formula	symmetry	case	method	remark	electron work function [eV]
CoPt	#10	(001) surface plane, 19.4 Å film	r²SCAN	-	5.28
FeSi-type RuSi	#198	(001) surface plane, 21.3 Å film	PBE0	-	4.84
KHg2	#74	(110) surface plane, 4.3 Å film	DFT-LDA	-	3.04
YAlSi	Cmcm	(110) surface, 11.1 Å film	WC	-	3.75
Ag2CuSn	#59	(100) surface plane, 7.1 Å film	GGA-PBE	-	4.44
MoGeSi	I4mm	(110) surface, 4.6 Å film	GGA-PBE	-	4.24
TaMo3Se8	-	Bi(Mo) center (site 2 of 3) in a sheet, 1 in 9	r2SCAN+rVV10	-	5.40
W3SiGe5	#42	(010) surface plane, 21.2 Å film	GGA-PBE	-	4.35
PdAu3	#139	(100) surface plane, 4.1 Å film	WC	-	5.43
Bi2Sb4Te9	-	neutral v(Sb) center (site 1 of 4) in a sheet, 30-atom cell	r²SCAN	doubtful	5.31
AgCu2Sn	Pmmn	(100) surface, 4.4 Å film	PW91	-	4.47
CrB4	Immm	(110) surface, 9.7 Å film	GGA-PBE	doubtful	5.18
BaTl2	#194	(11-20) surface plane, 7.9 Å film	GGA-PBEsol	-	3.39
MnGaGe	#129	(100) surface plane, 9.9 Å film	GGA-PBE	-	4.50
MnCoPdNi	#25	(110) surface plane, 4.2 Å film	BLYP	-	4.24
In4AlN5	#12	(110) surface plane, 9.1 Å film	PBE+D3(BJ)	-	4.64